First-principles data

With DFT-LDA, we obtain for the (001) surface of theta-Al2O3 [C2/m] (10.9 Å film) a valence band maximum below the vacuum level of 6.90 eV.
Calculations on a (010)-oriented surface of barium copper hafnium sulfide (Ba2Cu2HfS5) [C2/m, no. 12] (7.8 Å film) with r2SCAN+rVV10 yield a valence band maximum below the vacuum level of 4.28 eV.
Calculations on a (010)-oriented surface of barium nitride (BaN6) [P21/m, no. 11] (10.8 Å film) with rev-vdW-DF2 yield a valence band maximum below the vacuum level of 5.42 eV.
Calculations on a (11-20)-oriented surface of cadmium zinc sulfide (CdZn2S3) [R3m, no. 160] (3.9 Å film) with r2SCAN+D4 yield a valence band maximum below the vacuum level of 6.41 eV.
Calculations on a (100)-oriented surface of strontium sulfide (SrS3) [Aea2, no. 41] (6.7 Å film) with optB88-vdW yield a valence band maximum below the vacuum level of 4.94 eV.
Calculations on the Li6NCl3(11-20) surface [P-3m1, no. 164] (3.6 Å film) with HSE12 yield a valence band maximum below the vacuum level of 4.16 eV.
Calculations on a sheet of Cu2CrS4 [I-42m] (2 layers) with r2SCAN-L yield a valence band maximum below the vacuum level of 5.48 eV.
Calculations on a (100)-oriented surface of thallium indium iodide (TlIn4I5) [Immm, no. 71] (7.2 Å film) with HSE03 yield a valence band maximum below the vacuum level of 4.99 eV.
Calculations on the (010) surface of LaPTe [Pnma] (4.0 Å film) with r2SCAN+D4 yield a valence band maximum below the vacuum level of 5.36 eV.
With PBEsol+D3, we obtain for a two-dimensional crystal of BaSe2O5 [C2/c, no. 15] (1 layer) a valence band maximum below the vacuum level of 6.18 eV.
Calculations on a sheet of SnGeSe3 [P21/c] (2 layers) with r2SCAN+rVV10 yield a valence band maximum below the vacuum level of 5.36 eV.
With r²SCAN, we obtain for a (100)-oriented surface of cesium thallium iodide (CsTl4I5) [Immm, no. 71] (9.9 Å film) a valence band maximum below the vacuum level of 5.39 eV.
With rVV10, we obtain for a two-dimensional crystal of lead tin sulfide (PbSnS2) [P21/c, no. 14] (1 layer) a valence band maximum below the vacuum level of 4.61 eV.
Calculations on a (010)-oriented surface of magnesium gallium germanide (Mg2GaGe) [P21/m, no. 11] (4.0 Å film) with r²SCAN yield a valence band maximum below the vacuum level of 3.97 eV.
Calculations on the (10-10) surface of SrNiO3 [P63mc] (4.6 Å film) with r²SCAN yield a valence band maximum below the vacuum level of 4.17 eV.
With GGA-PBEsol, we obtain for a (100)-oriented surface of potassium sodium iodide (K2NaI3) [Immm, no. 71] (9.5 Å film) a valence band maximum below the vacuum level of 5.47 eV.
With WC, we obtain for a (0001)-oriented surface of rubidium hafnium chloride (Rb2HfCl6) [R-3, no. 148] (11.6 Å film) a valence band maximum below the vacuum level of 6.90 eV.
With GGA-PBEsol, we obtain for the Ba3SiI2(010) surface [Fddd, no. 70] (10.4 Å film) a valence band maximum below the vacuum level of 2.63 eV.
With WC, we obtain for a (100)-oriented surface of strontium gallium nitride (SrGaN) [P4/nmm, no. 129] (3.8 Å film) a valence band maximum below the vacuum level of 2.49 eV.
Calculations on the CdZn2SSe2(100) surface [I-4m2, no. 119] (6.0 Å film) with r²SCAN yield a valence band maximum below the vacuum level of 5.80 eV.
Calculations on the (100) surface of perovskite LuGaO3 [Pnma] (5.5 Å film) with HISS yield a valence band maximum below the vacuum level of 7.39 eV.
Calculations on the (010) surface of Sr3Al2Sn4 [C2/m] (4.5 Å film) with v2-sregTM yield a valence band maximum below the vacuum level of 3.59 eV.
Calculations on a two-dimensional crystal of UB2O6 [C2, no. 5] (3 layers) with HSE06+D3(BJ) yield a valence band maximum below the vacuum level of 9.28 eV.
Experiment gives HgS (phase not stated) an ionisation energy of 5.9 eV (photoelectric threshold). With HSE, we obtain for the (101) surface of HgS [P42/mnm] (14.4 Å film) a valence band maximum below the vacuum level of 6.48 eV.
With HSE, we obtain for a two-dimensional crystal of calcium mercury iodide (Ca2HgI4) [R-3m, no. 166] (2 layers) a valence band maximum below the vacuum level of 6.41 eV.
Calculations on the ordered Cs0.2Rb0.8F(100) surface [C2/m, no. 12] (5.8 Å film) with optPBE-vdW yield a valence band maximum below the vacuum level of 5.13 eV.
With r²SCAN, we obtain for the MgCN2(11-20) surface [P63/mmc, no. 194] (4.9 Å film) a valence band maximum below the vacuum level of 5.11 eV.
With r²SCAN, we obtain for a (110)-oriented surface of barium titanium vanadium oxide (BaTiV2O8) [C2/m, no. 12] (4.7 Å film) a valence band maximum below the vacuum level of 7.89 eV.
With HISS, we obtain for the (010) surface of BaVSn2F8 [P-1] (11.0 Å film) a valence band maximum below the vacuum level of 5.07 eV.
Calculations on the (100) surface of CdHg2ZnS4 [I-42m] (14.3 Å film) with r²SCAN yield a valence band maximum below the vacuum level of 6.51 eV.
Calculations on the (010) surface of Ca6S5 [C2/m] (17.9 Å film) with DFT-LDA yield a valence band maximum below the vacuum level of 3.18 eV.
With r2SCAN+rVV10, we obtain for the CrMnSb2O8(010) surface [Cmmm, no. 65] (9.9 Å film) (remark: not the ground state) a valence band maximum below the vacuum level of 6.41 eV.